Computed values

At the optB88-vdW//r2SCAN+rVV10 level, an inhibitor layer of dichlorodimethylsilane (bound by SiMe2Cl2 + H* → SiC2H6Cl* + HCl) on amorphous HfO₂ film surface with an areal OH density of 6.7/nm² (1.19 nm² supercell) (remark: r2SCAN+rVV10 missed its lab check on layers' densities and losses; one patch of a glass that a learned potential made) shows a saturation coverage (until sites run out or further molecules gain over 1.1 eV less than the first) of 3.3 molecules per nm².